Calculated properties

According to r²SCAN, Ba2CaPd3O6 [Fmmm, orthorhombic] has a m_e* of 3.10 m_0.
According to r²SCAN, YBi7Ti6O24 [P1, triclinic] has a m_e* of 1.30 m_0.